WMoO$_6$, freestanding sheet, +1.5% uniaxial strain along a shortest lattice vector, other dimensions held | DFT (PBE) | direction-averaged hole mass m$_h$ (harmonic mean) 1.229 m0 | strain energy 1.609 meV atom⁻¹ | uniaxial membrane stress (negative in compression) 2.521 N/m
CaCrCl$_5$ (C2/c), no spin | r2SCAN+rVV10 (remark: doubtful: it includes the strain energy of another functional's geometry) | energy relative to the FM-initialized state 2643 meV per Cr atom
InGa5As6 (P3m1), -3% uniaxial strain along [0001] | PBEsol0 | calculated energy band gap 1.47 eV
Al2LuYO6 (I-42m) | DFT (PBE) (remark: doubtful) | direction-averaged hole mass m$_h$ (harmonic mean) 1.058 m0
Pb$_2$BiTaO$_6$ (P4/mmm) | DFT (PBE) | electronic DOS in a window of about ±0.2 eV centered on the Fermi energy 0.164 states/eV per atom
TaNbO$_5$ (I4mm) | revPBE | V/N 19.4 Å³ per atom
Mo$_2$S$_2$SeTe (P3m1) | rVV10 | ΔH$_f$ -0.63 eV/atom
AuZnP$_3$ (C2/m) | DFT (PBE) | electronic DOS in a window of about ±0.2 eV centered on the Fermi energy 0.229 states/eV per atom
NdLaS$_6$, freestanding sheet | DFT (PBEsol) | magnetic moment 0.35 μB per atom
HfZr$_3$O$_8$ (Pmm2), +2% biaxial strain in the (010) plane | DFT (PBE) (remark: without LO-TO splitting) | highest phonon wavenumber at q = 0 (without LO–TO splitting) 683 cm⁻¹
PtNi4 (R-3m), +2% biaxial strain in the (0001) plane | DFT (PBE) | a 2.666 angstrom | unit cell dimension c 30.42 angstrom | ρ$_{calc}$ 11.44 g/cm3 | mean distance to the closest neighbouring atom 2.505 angstrom | min. Pt–1NN distance 2.659 angstrom | longest Pt–X distance (X = first-shell neighbor) 2.666 angstrom
WMoS$_2$Se$_2$ (P3m1) | DFT (PBE) | conduction-band effective mass 0.54 m0
W2Mo2SeS7 (Cm), +1% biaxial strain in the (100) plane | GFN1-xTB (tight binding) | strain energy 2.226 meV atom⁻¹ | average in-plane stress (tensile positive) 2.002 GPa
Hf$_3$Zr$_2$CN$_4$ (R3m), +2% biaxial strain in the (10-10) plane | DFT (PBEsol) | unit cell dimension c 40.08 angstrom | ρ$_{calc}$ 10.87 g/cm3 | mean distance to the closest neighbouring atom 2.258 angstrom | min. Hf–1NN distance 2.229 angstrom | longest Hf–X distance (X = first-shell neighbor) 2.336 angstrom | strain perpendicular to the (10$\bar{1}$0) plane -1.392 %
PbHgS2 (R-3m) | DFT (PBE) | ΔH$_f$ -0.24 eV/atom
Co$_2$PtNiSi$_4$ (Pm), at 6 GPa | DFT (PBE) | electronic DOS in a window of about ±0.2 eV centered on the Fermi energy 0.309 states/eV per atom
SnSSe, freestanding sheet | DFT (PBE) | mean distance to the closest neighbouring atom 2.657 angstrom | vertical height h between the lowest and highest atoms 3.075 angstrom | a 3.784 angstrom | ⟨d$_{NN}$⟩ (Sn site, 6-fold coordination) 2.672 angstrom
InGaO3 (R-3), +0.5% uniaxial strain along [1-100] | DFT (PBEsol) | strain energy 0.165 meV atom⁻¹ | σ (uniaxial, tension positive) 1.014 GPa
CdAl$_2$Se$_2$Te$_2$ (C2), -3% biaxial strain in the (001) plane | DFT (PBEsol) | calculated energy band gap 1.40 eV
beta-silicon nitride | PET-MAD-S 1.6 (machine-learned potential) | lowest optical-branch frequency at the BZ center (negative for an imaginary mode) 179.3 cm⁻¹
Sn4Ge9C3 (P3m1) | DFT (PBEsol) | lowest optical-branch frequency at the BZ center (negative for an imaginary mode) 24.33 cm⁻¹
WMoS$_4$, freestanding sheet, +1.5% biaxial strain in its plane | revPBE | electron affinity 4.11 eV
AgNi$_3$Al$_4$ (P4/mmm) | DFT (PBEsol) | electronic DOS in a window of about ±0.2 eV centered on the Fermi energy 0.326 states/eV per atom
BaSr$_2$Ti$_3$O$_9$ (Cmmm) | rigid-ion Morse (force field) | Voigt–Reuss–Hill shear modulus 92.16 GPa | Hill-averaged Young's modulus 233.4 GPa | ν$_{VRH}$ 0.266 | longitudinal sound speed in the polycrystalline material 7.327 km s⁻¹ | transverse wave speed c$_T$ in a polycrystalline solid 4.135 km s⁻¹ | Debye characteristic temperature from elastic data 592.8 K